DFT results

When Y4PtZn2Al (space group R-3m, no. 166) is calculated with DFT-HSE06, the theoretical bandgap is 0.00 eV.
When the (110) Ta3Mo3C4 surface (space group P4mm, no. 99) (6.6 Å thick layer) is calculated with DFT-r2SCAN, the theoretical bandgap is 0.00 eV.
We ran DFT-HSE06 on the (100) Sc2Cu2Sn surface (space group P4/mbm, no. 127) (7.1 Å thick layer) and found that its theoretical bandgap is 0.00 eV.
When the (10-10) Pt2ZnGe2 surface (space group P-3m1, no. 164) (11.2 Å thick layer) is calculated with HISS, the theoretical bandgap is 0.00 eV.